Calculated properties

Task: estimate the AMSET without the carriers' screening of phonons (r2SCAN's bands fitted to HSE06's, with spin-orbit coupling) result for Cs₂O₆SbV in Pnma, No. 62 (temperature: 900, bands: hse06, carriers: electrons, doping: 19).
Answer: μ_n at 900 K from AMSET 1 cm²/(V s), AMSET-calculated n-type mobility at 900 K along the axis with the second-highest mobility 0.0 cm²/(V s), Fröhlich scattering fraction for electrons in the impurity-free crystal at 900 K 93 %, electron POP scattering rate at 900 K (undoped crystal) 1668.6 per ps, μ_n from AMSET at 900 K and 10¹⁹ electrons/cm³ 1 cm²/(V s) and n-type electrical conductivity from AMSET at a carrier density of 10¹⁹ cm⁻³ and T = 900 K 1 S/cm

Q: What does AMSET without the carriers' screening of phonons (r2SCAN's bands fitted to HSE06's, with spin-orbit coupling) give for Cd₅SSe₄ in P3m1, No. 156?
A: The μ_n at 900 K from AMSET is 75 cm²/(V s), the AMSET-calculated power factor (PF) at 900 K, maximised over electron concentration is 3.4 μW/(cm K²), the n-type Seebeck coefficient S (10¹⁹ cm⁻³, 900 K, AMSET) is -186 μV K⁻¹, the maximum n-type thermoelectric figure of merit at 900 K for an assumed κ_L is 0.25, the AMSET-calculated n-type mobility at 900 K along the axis with the second-highest mobility is 79 cm²/(V s) and the electron POP scattering rate at 900 K (undoped crystal) is 133.8 per ps.

Q: What does AMSET without the carriers' screening of phonons (r2SCAN's bands fitted to HSE06's, with spin-orbit coupling) give for BaMg4SnSb2 in R-3m (temperature: 900, bands: hse06, carriers: electrons, doping: 19)?
A: The μ_n at 900 K from AMSET is 42 cm²/(V s), the AMSET-calculated n-type mobility at 900 K along the axis with the second-highest mobility is 53 cm²/(V s), the Fröhlich scattering fraction for electrons in the impurity-free crystal at 900 K is 93 %, the electron POP scattering rate at 900 K (undoped crystal) is 130.0 per ps, the μ_n from AMSET at 900 K and 10¹⁹ electrons/cm³ is 40 cm²/(V s) and the n-type electrical conductivity from AMSET at a carrier density of 10¹⁹ cm⁻³ and T = 900 K is 67 S/cm.

Task: estimate the AMSET without the carriers' screening of phonons (r2SCAN's bands fitted to HSE06's, with spin-orbit coupling) result for Ga₃SeTe₂ in Cmcm, No. 63 (temperature: 900, bands: hse06, carriers: electrons, doping: 19).
Answer: μ_n at 900 K from AMSET 60 cm²/(V s), AMSET-calculated n-type mobility at 900 K along the axis with the second-highest mobility 65 cm²/(V s), Fröhlich scattering fraction for electrons in the impurity-free crystal at 900 K 87 %, electron POP scattering rate at 900 K (undoped crystal) 74.7 per ps, μ_n from AMSET at 900 K and 10¹⁹ electrons/cm³ 48 cm²/(V s) and n-type electrical conductivity from AMSET at a carrier density of 10¹⁹ cm⁻³ and T = 900 K 77 S/cm

Task: estimate the AMSET without the carriers' screening of phonons (r2SCAN's bands fitted to HSE06's, with spin-orbit coupling) result for BaBiKO₇U in P2₁/m, No. 11.
Answer: μ_n at 900 K from AMSET 1 cm²/(V s), AMSET-calculated power factor (PF) at 900 K, maximised over electron concentration 0.7 μW/(cm K²), n-type Seebeck coefficient S (10¹⁹ cm⁻³, 900 K, AMSET) -425 μV K⁻¹, maximum n-type thermoelectric figure of merit at 900 K for an assumed κ_L 0.06, AMSET-calculated n-type mobility at 900 K along the axis with the second-highest mobility 1 cm²/(V s) and electron POP scattering rate at 900 K (undoped crystal) 1136.0 per ps

Task: estimate the AMSET without the carriers' screening of phonons (r2SCAN's bands fitted to HSE06's, with spin-orbit coupling) result for wurtzite BeTe (temperature: 900, bands: hse06, carriers: electrons, doping: 19).
Answer: μ_n at 900 K from AMSET 44 cm²/(V s), AMSET-calculated n-type mobility at 900 K along the axis with the second-highest mobility 56 cm²/(V s), Fröhlich scattering fraction for electrons in the impurity-free crystal at 900 K 63 %, electron POP scattering rate at 900 K (undoped crystal) 62.9 per ps, μ_n from AMSET at 900 K and 10¹⁹ electrons/cm³ 31 cm²/(V s) and n-type electrical conductivity from AMSET at a carrier density of 10¹⁹ cm⁻³ and T = 900 K 50 S/cm

Q: What does AMSET without the carriers' screening of phonons (r2SCAN's bands fitted to HSE06's, with spin-orbit coupling) give for As₃Mg₆P in Ia3̄, No. 206?
A: The μ_n at 900 K from AMSET is 30 cm²/(V s), the AMSET-calculated power factor (PF) at 900 K, maximised over electron concentration is 14.1 μW/(cm K²), the n-type Seebeck coefficient S (10¹⁹ cm⁻³, 900 K, AMSET) is -352 μV K⁻¹, the AMSET-calculated n-type mobility at 900 K along the axis with the second-highest mobility is 30 cm²/(V s), the electron POP scattering rate at 900 K (undoped crystal) is 167.3 per ps and the Fröhlich scattering fraction for electrons in the impurity-free crystal at 900 K is 98 %.

Task: estimate the AMSET without the carriers' screening of phonons (r2SCAN's bands fitted to HSE06's, with spin-orbit coupling) result for BaBiISr in R3m, No. 160 (temperature: 900, bands: hse06, carriers: electrons, doping: 19).
Answer: μ_n at 900 K from AMSET 11 cm²/(V s), AMSET-calculated n-type mobility at 900 K along the axis with the second-highest mobility 11 cm²/(V s), Fröhlich scattering fraction for electrons in the impurity-free crystal at 900 K 96 %, electron POP scattering rate at 900 K (undoped crystal) 351.4 per ps, μ_n from AMSET at 900 K and 10¹⁹ electrons/cm³ 11 cm²/(V s) and n-type electrical conductivity from AMSET at a carrier density of 10¹⁹ cm⁻³ and T = 900 K 18 S/cm

Task: estimate the AMSET without the carriers' screening of phonons (r2SCAN's bands fitted to HSE06's, with spin-orbit coupling) result for Sr3BN3 in P4/mmm (temperature: 900, bands: hse06, carriers: electrons, doping: 19).
Answer: μ_n at 900 K from AMSET 10 cm²/(V s), AMSET-calculated n-type mobility at 900 K along the axis with the second-highest mobility 8 cm²/(V s), Fröhlich scattering fraction for electrons in the impurity-free crystal at 900 K 99 %, electron POP scattering rate at 900 K (undoped crystal) 444.4 per ps, μ_n from AMSET at 900 K and 10¹⁹ electrons/cm³ 10 cm²/(V s) and n-type electrical conductivity from AMSET at a carrier density of 10¹⁹ cm⁻³ and T = 900 K 16 S/cm

Q: What does AMSET without the carriers' screening of phonons (r2SCAN's bands fitted to HSE06's, with spin-orbit coupling) give for S₂SeSn₃ in Pnma, No. 62 (temperature: 900, bands: hse06, carriers: electrons, doping: 19)?
A: The μ_n at 900 K from AMSET is 47 cm²/(V s), the AMSET-calculated n-type mobility at 900 K along the axis with the second-highest mobility is 50 cm²/(V s), the Fröhlich scattering fraction for electrons in the impurity-free crystal at 900 K is 95 %, the electron POP scattering rate at 900 K (undoped crystal) is 128.0 per ps, the μ_n from AMSET at 900 K and 10¹⁹ electrons/cm³ is 43 cm²/(V s) and the n-type electrical conductivity from AMSET at a carrier density of 10¹⁹ cm⁻³ and T = 900 K is 68 S/cm.

Task: estimate the AMSET without the carriers' screening of phonons (r2SCAN's bands fitted to HSE06's, with spin-orbit coupling) result for YCuZnAsP in P3m1 (temperature: 900, bands: hse06, carriers: electrons, doping: 19).
Answer: μ_n at 900 K from AMSET 36 cm²/(V s), AMSET-calculated n-type mobility at 900 K along the axis with the second-highest mobility 43 cm²/(V s), Fröhlich scattering fraction for electrons in the impurity-free crystal at 900 K 86 %, electron POP scattering rate at 900 K (undoped crystal) 91.9 per ps, μ_n from AMSET at 900 K and 10¹⁹ electrons/cm³ 34 cm²/(V s) and n-type electrical conductivity from AMSET at a carrier density of 10¹⁹ cm⁻³ and T = 900 K 112 S/cm

Task: estimate the AMSET without the carriers' screening of phonons (r2SCAN's bands fitted to HSE06's, with spin-orbit coupling) result for MoO₆W in Pc, No. 7 (temperature: 900, bands: hse06, carriers: electrons, doping: 19).
Answer: μ_n at 900 K from AMSET 4 cm²/(V s), AMSET-calculated n-type mobility at 900 K along the axis with the second-highest mobility 4 cm²/(V s), Fröhlich scattering fraction for electrons in the impurity-free crystal at 900 K 92 %, electron POP scattering rate at 900 K (undoped crystal) 423.9 per ps, μ_n from AMSET at 900 K and 10¹⁹ electrons/cm³ 3 cm²/(V s) and n-type electrical conductivity from AMSET at a carrier density of 10¹⁹ cm⁻³ and T = 900 K 6 S/cm

Task: estimate the AMSET without the carriers' screening of phonons (r2SCAN's bands fitted to HSE06's, with spin-orbit coupling) result for Bi2MoO6 in Pca21 (temperature: 900, bands: hse06, carriers: electrons, doping: 19).
Answer: μ_n at 900 K from AMSET 1 cm²/(V s), AMSET-calculated n-type mobility at 900 K along the axis with the second-highest mobility 0.0 cm²/(V s), Fröhlich scattering fraction for electrons in the impurity-free crystal at 900 K 91 %, electron POP scattering rate at 900 K (undoped crystal) 1260.9 per ps, μ_n from AMSET at 900 K and 10¹⁹ electrons/cm³ 1 cm²/(V s) and n-type electrical conductivity from AMSET at a carrier density of 10¹⁹ cm⁻³ and T = 900 K 1 S/cm

Task: estimate the AMSET, without screening, in r2SCAN with spin-orbit coupling result for InO₆Sc₃ in R3, No. 146 (temperature: 900, carriers: electrons, doping: 19).
Answer: μ_n at 900 K from AMSET 3 cm²/(V s), n-type Seebeck coefficient S (10¹⁹ cm⁻³, 900 K, AMSET) -420 μV K⁻¹ and AMSET-calculated power factor (PF) at 900 K, maximised over electron concentration 3.1 μW/(cm K²)

Task: estimate the AMSET without the carriers' screening of phonons (r2SCAN's bands fitted to HSE06's, with spin-orbit coupling) result for Cu2O3 in Fdd2 (temperature: 900, bands: hse06, carriers: electrons, doping: 19).
Answer: μ_n at 900 K from AMSET 47 cm²/(V s), AMSET-calculated n-type mobility at 900 K along the axis with the second-highest mobility 50 cm²/(V s), Fröhlich scattering fraction for electrons in the impurity-free crystal at 900 K 78 %, electron POP scattering rate at 900 K (undoped crystal) 23.1 per ps, μ_n from AMSET at 900 K and 10¹⁹ electrons/cm³ 34 cm²/(V s) and n-type electrical conductivity from AMSET at a carrier density of 10¹⁹ cm⁻³ and T = 900 K 54 S/cm